r2SCAN+rVV10 gives Hg_Cu in chalcopyrite CuInTe₂ (1 in 10) (remark: doubtful) a substitution energy of 0.81 eV. MACE-MPA-0 (machine-learned potential) gives Al substituting for Sn (site 1 of 3) in Ba2MgAg3Sn4 [C222] (1 in 12) a substitution energy of 0.38 eV. HSE06+D3(BJ) predicts that As_Se (site 3 of 5) in ordered HfSnS₁.₅Se₂.₅ [No. 156] (1 in 15) (remark: doubtful: it includes the strain energy of another functional's geometry) has a substitution energy of 2.47 eV. SevenNet-0 (machine-learned potential) gives Pd_Se (site 3 of 3) in HfSe₃ [No. 11] (1 in 24) (remark: doubtful: it includes the strain energy of another functional's geometry) a substitution energy of 1.59 eV. MACE-MPA-0 (machine-learned potential) predicts that P_Si (site 3 of 6) in ordered Sn₀.₃Ge₀.₁Si₀.₆ [No. 8] (1 in 18) has a substitution energy of 0.04 eV. hybrid DFT (HSE06) gives Mo substituting for Fe in FeAuZn [P4/nmm] (1 in 8) a substitution energy of 0.96 eV. DFT (r2SCAN) gives Ti_In (next to 3 As and 1 P) in In₄Ga₂PAs₅ [No. 5] (1 in 12) a substitution energy of -0.01 eV. r2SCAN+D3(BJ)-ATM+SOC gives P_Te (site 3 of 4) in BiTe₂ [No. 12] (1 in 24) (remark: doubtful: it includes the strain energy of another functional's geometry) a substitution energy of 0.94 eV. PET-OMAD-S+D3(BJ) (machine-learned potential) predicts that Sr substituting for Rb in Rb4KF5 [I4/m] (1 in 12) has a substitution energy of -1.54 eV. rev-vdW-DF2 predicts that Ag_Cu in CuC₄NH₃I [No. 2] (1 in 4) has a substitution energy of 0.16 eV. DFT (r2SCAN) predicts that Al_Co in ZrCo₄Au [No. 216] (1 in 16) has a substitution energy of -0.84 eV. DFT (PBEsol) gives Si_P (site 5 of 5) in Al₆P₅Sb [No. 156] (1 in 15) a substitution energy of 1.68 eV. hybrid DFT (HSE06) gives Zr substituting for Sc in Sc2Se [P63/mmc] (1 in 16) (remark: doubtful: the cell isn't fully relaxed) a substitution energy of 0.00 eV. r2SCAN+rVV10 gives Al_Fe in L12 FePd₃ (1 in 8) a substitution energy of -1.76 eV. mBEEF gives Mn_Fe in NaLa₂FeO₆ [No. 148] (1 in 4) (remark: doubtful: it includes the strain energy of another functional's geometry) a substitution energy of -0.84 eV. DFT (r2SCAN) predicts that Sc_Nb in Nb₂CrFe₃ [No. 194] (1 in 12) (remark: doubtful) has a substitution energy of -0.04 eV.